Computed values

Compound	Case	Theory	Remark	Adsorption energy (negative if bound) [eV]
Hf(OMe)4 adsorbed on amorphous SiO2 with 4.1 F per nm²	not dissociated, surface concentration 0.69E14 cm-2	RPBE-D3//r2SCAN+rVV10	not checked against measurements; one small patch, and a learned potential made the glass; counts from the monomer, though the vapour can be largely dimers; the surface is metastable, as it has a lower form; at best metastable, as a reacted form is lower in r2SCAN+rVV10	-0.76